Crystal	Symmetry	System	Method	Remark	Result
Ba₃C	No. 193	(0001) plane strained biaxially by +0.5%	DFT-PBE	-	V/N 48.7 A^3/atom
CuTaO₃	No. 167	-	vdW-DF-C09	-	V/N 11.0 A^3/atom
K₂NaGaAs₂	No. 72	-	DFT-PBE	-	calculated band-gap energy 0.80 eV
W5Mo2	Fmmm	+3.6% uniaxial strain along [010]	MACE-MPA-0 (machine-learned potential)	-	strain energy 21.84 meV atom⁻¹; uniaxial stress (tension positive) 11.95 GPa
Ge3Si	P-4m2	-	DFT-PBE	-	calculated min. direct gap 0.406 eV
tungsten disulfide	-	nanosheet, +0.75% in-plane biaxial strain	DFT (r2SCAN)	without LO-TO splitting	highest Γ-point phonon frequency 432 cm⁻¹
SnGe₂Se₃	No. 164	(0001) plane strained biaxially by +3%	PET-MAD-S 1.6 (machine-learned potential)	-	V/N 24.8 A^3/atom
InGa₂AlS₆	No. 8	-	DFT-PBE	doubtful	hole effective mass m_h* harmonically averaged over directions 1.076 m_e
Pb₂SnTiO₆	No. 99	-	DFT-PBE	-	lattice constant a 5.668 angstrom; lattice parameter c 4.307 angstrom; mass per unit volume 8.124 g/cm³; average nearest-neighbour interatomic distance 2.065 angstrom; smallest first-neighbour distance of lead 2.554 angstrom; d_max from Pb to its first coordination shell 2.891 angstrom
GeSiN₂	No. 160	-	PBE+D3(BJ)	-	hole effective mass m_h* harmonically averaged over directions 0.951 m_e
Zn₂HgSeTe₂	No. 119	-	PET-OMAD-S (machine-learned potential)	without LO-TO splitting	highest Γ-point phonon frequency 191 cm⁻¹
La₂NiSi₆	No. 38	-	PET-OMat-S (machine-learned potential)	-	formation energy per atom -0.47 eV per atom